r²SCAN predicts that thortveitite-type manganese(II) pyrovanadate has a density of 3.94 g/cm³, an energy above competing phases of -14 meV/atom and a cohesive energy of 5.67 eV/atom. When Mn2V2O7 (C2/m) is measured, the density is 3.8 g/cm³ (thortveitite type, X-ray).
r2SCAN+U predicts that divanadium pentoxide (Fdd2) has a density of 2.38 g/cm³ and an energy above competing phases of 51 meV/atom. As measured, V2O5 (shcherbinaite, Pmmn) has a density of 3.36 g/cm³ (synthetic).
r²SCAN gives B1 Nb1 Ni1 (Cmcm) a density of 8.11 g/cm³, an energy above competing phases of 13 meV/atom, a cohesive energy of 6.35 eV/atom and a states at Fermi level of 0.41 per eV per atom.
r²SCAN predicts that iron(II) orthosilicate (R3m) has a density of 4.93 g/cm³, an energy above competing phases of 77 meV/atom and a cohesive energy of 5.66 eV/atom. As measured, Fe2SiO4 (orthorhombic, Pnma) has a density of 4.3 g/cm³ (298 K).
r²SCAN gives MnRh2Zn (Fm-3m) a density of 10.01 g/cm³, an energy above competing phases of -25 meV/atom, a cohesive energy of 4.36 eV/atom and a states at Fermi level of 0.60 per eV per atom.
r²SCAN predicts that Ba1 K4 Na12 (P-6m2) has a density of 1.14 g/cm³, a cohesive energy of 1.05 eV/atom and a states at Fermi level of 0.652 per eV per atom.
r²SCAN gives B2 Li1 O6 Ta1 (R-3) a density of 5.15 g/cm³, an energy above competing phases of 61 meV/atom and a cohesive energy of 6.62 eV/atom.
r²SCAN gives Ca1 In1 Ni3 Zn1 (P-62m) a density of 6.85 g/cm³, a cohesive energy of 3.56 eV/atom and a states at Fermi level of 0.483 per eV per atom.
r²SCAN gives Ca1 N3 Sc1 Zr1 (P3m1) a density of 4.75 g/cm³, an energy above competing phases of 42 meV/atom and a cohesive energy of 6.22 eV/atom.
r²SCAN predicts that Fe2 Na1 S3 (P21/m) has a density of 2.84 g/cm³, an energy above competing phases of -3 meV/atom and a cohesive energy of 4.01 eV/atom.
r²SCAN predicts that LaPt2Si2 (P4/nmm) has a density of 10.62 g/cm³, an energy above competing phases of -83 meV/atom, a cohesive energy of 6.11 eV/atom and a states at Fermi level of 0.49 per eV per atom.
r²SCAN gives SrCaPb (P-62m) (no spin) a density of 5.17 g/cm³ and a cohesive energy of 2.96 eV/atom.
GGA-PBE predicts that SrLa2Pt2 (P4/mbm) has a density of 8.96 g/cm³, a cohesive energy of 5.10 eV/atom and a states at Fermi level of 0.85 per eV per atom.
r²SCAN gives Ir1 Na2 O6 Ti1 (P21/c) a density of 5.85 g/cm³, a cohesive energy of 5.02 eV/atom and a states at Fermi level of 0.123 per eV per atom.
r2SCAN+U predicts that F5 Fe1 Mn1 (C2/c) has a density of 3.70 g/cm³ and an energy above competing phases of 30 meV/atom.
r2SCAN+D3 predicts that 3R-tantalum carbosulfide has a density of 9.27 g/cm³, an energy above competing phases of 44 meV/atom and a states at Fermi level of 0.13 per eV per atom.
r²SCAN gives CoO(OH) (Pmn21) a density of 5.59 g/cm³. In the lab, CoO(OH) (NaHF2 type, R-3m) shows a density of 4.92 g/cm³ (X-ray density, X-ray powder diffraction).
r²SCAN gives tripotassium phosphide (P63/mmc) a density of 1.76 g/cm³, an energy above competing phases of -47 meV/atom and a cohesive energy of 1.83 eV/atom.
r2SCAN+rVV10 gives I6 Tc1 Tl2 (Fm-3m) a density of 6.27 g/cm³, an energy above competing phases of -7 meV/atom and a cohesive energy of 2.68 eV/atom.
r²SCAN predicts that Na1 S4 Tl1 Zn2 (R-3m) has a density of 4.80 g/cm³, an energy above competing phases of 42 meV/atom and a cohesive energy of 3.04 eV/atom.
r2SCAN+rVV10 gives Hf2TaTc (P4mm) a density of 14.19 g/cm³, a cohesive energy of 7.32 eV/atom and a states at Fermi level of 0.948 per eV per atom.
r2SCAN+U predicts that Na2Co5O10 (P1) has a density of 4.36 g/cm³ and an energy above competing phases of 31 meV/atom.
r²SCAN gives LiGaF4 (C2221) a density of 3.65 g/cm³, an energy above competing phases of 25 meV/atom and a cohesive energy of 4.31 eV/atom.
r2SCAN+U predicts that Cr2 F6 Rb1 (I-4m2) has a density of 3.80 g/cm³ and an energy above competing phases of 44 meV/atom.
r²SCAN predicts that strontium metavanadate (Cc) has a density of 3.99 g/cm³, an energy above competing phases of 47 meV/atom and a cohesive energy of 5.90 eV/atom.
r2SCAN+rVV10 predicts that Rb3As7 (R-3) has a density of 3.91 g/cm³, an energy above competing phases of 49 meV/atom and a cohesive energy of 2.80 eV/atom.
r²SCAN gives Ba1 Cl2 O5 Ru2 (C2) a density of 4.67 g/cm³, an energy above competing phases of 137 meV/atom and a cohesive energy of 4.61 eV/atom.
r²SCAN gives Gd2 Mg1 Te4 (Imma) a density of 6.11 g/cm³, an energy above competing phases of 61 meV/atom and a cohesive energy of 4.12 eV/atom.
GGA-PBE gives Na2V3O6 (C2/m) a density of 4.10 g/cm³, an energy above competing phases of 13 meV/atom, a cohesive energy of 5.56 eV/atom and a states at Fermi level of 0.27 per eV per atom.
r2SCAN+U gives nickel tantalate (P21/c) a density of 8.37 g/cm³ and an energy above competing phases of 16 meV/atom.
PBE+U predicts that F1 H1 Ni1 O1 (Pmn21) has a density of 4.32 g/cm³.
r²SCAN gives Cu1 Fe2 Na1 O4 (P21) a density of 3.87 g/cm³, an energy above competing phases of 75 meV/atom and a cohesive energy of 4.65 eV/atom.